When ZrAgAu (P2_1/m) is calculated with r²SCAN, the worst-axis resistivity scaling figure of merit ρ0 × λ is 103 ×10⁻¹⁶ Ω m². When HfZr2IrAg2Al3 (Amm2) is calculated with r²SCAN, the volume-normalised absorption cross-section of a small spherical particle in water over 400–700 nm is 16 μm²/μm³ and the volume-normalised absorption cross-section of a small spherical particle in water over 700–1350 nm is 5.4 μm²/μm³. We ran r2SCAN + spin-orbit coupling on FrRb2At3 (P-3m1) and found that its valence-band spin splitting is 0.00 meV, its spin-splitting parameter α of the valence band is 0.00 eV Å, its CB spin splitting is 0.00 meV and its spin-splitting parameter α of the conduction band is 0.00 eV Å. When La2Rh4ZnSn3 (P-4m2) is calculated with r²SCAN, the CIE L* is 78, the a* (CIELAB colour) is 0.00, the CIELAB b* is 0.00 and the metric chroma C*ab is 0.00. When InGa2Al2 (P4/mbm) is calculated with r²SCAN, the average volume per atom is 19.0 Å³/atom. When La2FeSi (R3m) is calculated with r2SCAN+rVV10, the N_5d(EF) of La in states/(eV·La atom) is 0.71, the N_4f(EF) of La in states/(eV·La atom) is 0.071, the N_3d(EF) of Fe in states/(eV·Fe atom) is 0.76 and the N_3p(EF) of Si in states/(eV·Si atom) is 0.21. When Na3LaBi2S6 (C2/m) is calculated with r2SCAN shifted to the HSE06 gap + spin-orbit coupling, the refractive index along c* at a wavelength of 589 nm is 2.86, the refractive index at 589 nm for light polarized along a is 3.20 and the refractive index for 589 nm light polarised parallel to the b-axis is 3.21. When RhAuZn (P63/mmc) is calculated with r²SCAN, the distance between the nearest rhodium and zinc atoms is 2.53 Å and the distance between nearest gold atoms is 2.68 Å. We ran r²SCAN on Ta2Nb4Si5 (Ibam) and found that its enthalpy of formation is -0.61 eV/atom. We ran r²SCAN on ScAl2B28 (P1) and found that its electron DOS effective mass is 1.5 m0, its CB effective density of states at 300 K is 4.4e+19 per cm³, its splitting between the lowest and second-lowest conduction bands is 0.25 eV, its effective mass of a hole (m*h) is 2.1 m0, its mh* (DOS) is 4.5 m0 and its valence-band effective DOS at 300 K is 2.4e+20 per cm³. We ran HSE06 on CdPoI (C2/m) and found that its calculated Eg (direct) is 1.45 eV, its calculated band gap including spin-orbit coupling is 0.98 eV and its calculated direct band gap with SOC is 1.24 eV. When YCu2Al4 (Pnma) is calculated with r²SCAN, the average volume per atom is 16.3 Å³/atom.